DFT results

* K₂NpI₂Cl₄ (I4/mmm): r2SCAN+U n(K 3p) per atom summed over filled states 6.0, potassium 3p band centre (filled states only, valence band top at zero) -12.72 eV, n(Np 6d) per atom summed over filled states 2.3, n(Np 5f) per atom summed over filled states 3.8, neptunium 5f band centre (filled states only, valence band top at zero) -0.79 eV, n(I 5p) per atom summed over filled states 5.4
* Y3Co3Ga8 (Immm): r2SCAN n(Y 4d) per atom summed over filled states 2.2, centre of gravity of the occupied Y 4d states with respect to the Fermi energy -2.59 eV, n(Co 3d) per atom summed over filled states 7.8, centre of gravity of the occupied Co 3d states with respect to the Fermi energy -2.27 eV, n(Ga 4s) per atom summed over filled states 1.0, centre of gravity of the occupied Ga 4s states with respect to the Fermi energy -7.06 eV
* LiIn₂NpCl₆ (C2/m): r2SCAN+U n(Cl 3p) per atom summed over filled states 5.5, chlorine 3p band centre (filled states only, valence band top at zero) -3.26 eV
* Sc₃Ag₉Zn₂ (Immm): r2SCAN n(Sc 3d) per atom summed over filled states 1.8, centre of gravity of the occupied Sc 3d states with respect to the Fermi energy -1.82 eV, n(Ag 4d) per atom summed over filled states 9.8, centre of gravity of the occupied Ag 4d states with respect to the Fermi energy -5.17 eV, n(Zn 3d) per atom summed over filled states 10, centre of gravity of the occupied Zn 3d states with respect to the Fermi energy -7.56 eV
* Ni₂CoSbO₆ (P1): r2SCAN+U n(Sb 5p) per atom summed over filled states 1.0, antimony 5p band centre (filled states only, valence band top at zero) -5.32 eV, n(O 2p) per atom summed over filled states 5.1, oxygen 2p band centre (filled states only, valence band top at zero) -3.22 eV
* Sc6In2O (Fm-3m): r2SCAN n(Sc 3d) per atom summed over filled states 1.8, centre of gravity of the occupied Sc 3d states with respect to the Fermi energy -1.42 eV, n(In 5s) per atom summed over filled states 1.2, centre of gravity of the occupied In 5s states with respect to the Fermi energy -6.13 eV, n(In 5p) per atom summed over filled states 2.9, centre of gravity of the occupied In 5p states with respect to the Fermi energy -2.06 eV
* C₈H₁₇Cl₄N₃O₄Sn (Ima2): r2SCAN+rVV10 n(Cl 3p) per atom summed over filled states 5.5, chlorine 3p band centre (filled states only, valence band top at zero) -1.19 eV
* BaNi₂SnSb (P4/nmm): r2SCAN n(Sn 5p) per atom summed over filled states 3.1, centre of gravity of the occupied Sn 5p states with respect to the Fermi energy -2.78 eV, n(Sb 5s) per atom summed over filled states 1.7, centre of gravity of the occupied Sb 5s states with respect to the Fermi energy -9.61 eV, n(Sb 5p) per atom summed over filled states 4.1, centre of gravity of the occupied Sb 5p states with respect to the Fermi energy -3.13 eV
* Cs₂CdFe(CN)₆ (Fm3̄m): r2SCAN n(C 2p) per atom summed over filled states 2.5, carbon 2p band centre (filled states only, valence band top at zero) -3.88 eV, n(N 2p) per atom summed over filled states 3.8, nitrogen 2p band centre (filled states only, valence band top at zero) -3.55 eV
* Y₂Zn₂Te (P6̄m2): r2SCAN n(Te 5p) per atom summed over filled states 4.6, centre of gravity of the occupied Te 5p states with respect to the Fermi energy -3.70 eV
* TlCdBr₂F (P2₁/m): r2SCAN+rVV10 n(Tl 6s) per atom summed over filled states 1.9, thallium 6s band centre (filled states only, valence band top at zero) -2.47 eV, n(Tl 6p) per atom summed over filled states 0.5, thallium 6p band centre (filled states only, valence band top at zero) -2.24 eV, n(Cd 4d) per atom summed over filled states 10, cadmium 4d band centre (filled states only, valence band top at zero) -7.04 eV
* C₇H₆Br₂N₄Zn (P2₁/c): r2SCAN+rVV10 n(H 1s) per atom summed over filled states 0.7, hydrogen 1s band centre (filled states only, valence band top at zero) -6.43 eV, n(Br 4p) per atom summed over filled states 5.7, bromine 4p band centre (filled states only, valence band top at zero) -0.84 eV